Computed values

The reaction Br* + H* → HBr(g) (recombinative desorption) at the two atoms of the upper terrace's last dimer (Si-Br and Si-H) on H-covered Si(001)-(2×1) with rebonded SB step edges, apart from the reacting sites (surface cell area 4.73 nm²) was studied in HSE06-D3(BJ)//r2SCAN+rVV10 with a CCSD(T) cluster correction (remark: r2SCAN+rVV10 missed its lab check on barriers; a structure isn't fully relaxed; no saddle was found), where its activation barrier equals 2.92 eV.